Computed values

a-TiO2 with a surface OH coverage of 4.1 per nm², reaction O-H* + Ru(C6H6)(chd) → O-Ru(chd)(C6H6·H)* (Ru(C6H6)(chd) = (benzene)(1,3-cyclohexadiene)ruthenium), supercell area 1.46 nm², p_gas = 10 Pa; transition-state theory on optB88-vdW//r2SCAN+rVV10 (remark: r2SCAN+rVV10 missed its lab check on sticking probabilities; a lower path may exist; one patch of a glass that a learned potential made; with estimated vibrations); log10 k_fwd (k_fwd in s⁻¹, adsorbed reactant) at 250 °C 0.6
gas-phase reaction HfCp2I2 → HfCp2I + I; CCSD(T)//PBE0-D3(BJ) (remark: not checked against measurements); bond-breaking enthalpy at 298 K 310.2 kJ mol⁻¹
CH3NCH* → CH3NC* + H* on C49 TiSi2(021) (Si-terminated, a < c < b setting); r2SCAN+rVV10//rev-vdW-DF2 (remark: the same calculation in rev-vdW-DF2 missed its lab check); activation barrier relative to the adsorbed reactant 0.76 eV
gas-phase reaction Nb(OEt)5 + H2 → NbH(OEt)4 + EtOH; PBE0-D3(BJ) (remark: not checked against measurements; the saddle lies below the separated products); enthalpy of activation at 298 K (one step, relative to separated reactants) 99.2 kJ mol⁻¹; single-step activation entropy from isolated reactants at T = 298 K, p = 1 bar -128 J/(mol K)
the gas-phase dissociative ionization e⁻ + TaMeCl → TaCl⁺ + CH3 + 2 e⁻; ωB97M-V//ωB97X-D3(BJ) (remark: not checked against measurements; a ground state's spin is unsure); thermochemical threshold Eth(0 K) 10.49 eV
hydroxylated alpha-phase Al2O3 (0001) with 15.3 × 10¹⁴ bridging OH groups per cm², adsorbed product of the step O-H* + ZnEt2 → O-ZnEt* + C2H6, adsorbate coverage of 0.73 per nm²; r2SCAN on r2SCAN+rVV10 geometries (remark: the product may have lower forms); ΔE_vac (adsorbate-covered minus adsorbate-free surface) 0.47 eV
Si0.5Ge0.5(100), with OH on each dimer's Si and H on its Ge, on alternate sides of the row, butanethiol adsorbed, supercell area 1.22 nm², p_gas = 10 Pa; transition-state theory on r2SCAN+rVV10 (remark: not checked against measurements; one random arrangement of the alloy); common logarithm of the fraction of sites occupied by the intact molecule at equilibrium at 250 °C, disregarding reactions -7.4
an O vacancy near the interface of amorphous HfO2 on amorphous InGa3Zn2O8, 0.1 Å into the amorphous HfO2 from interface 2, at a site bonded to 2 Hf + 1 In + 1 Zn; hybrid DFT (HSE06) (remark: one site in one model; one charge is only metastable; the defect moves or rebonds away from this site; not converged with the cell's size; a lower structure may be missing; this method missed its lab check); (+2/0) charge transition level above the VBM of amorphous HfO2 3.44 eV; EC − Et (+2/0, a-HfO2) 2.12 eV